## Hf3TiIr4 (space group Imm2), -1% biaxial strain in the (100) plane
r2SCAN results
mean atomic volume: 16.5 Å^3/atom

## TiSe2I2 (space group C2/m, no. 12)
rVV10 results
bulk modulus B0: 22 GPa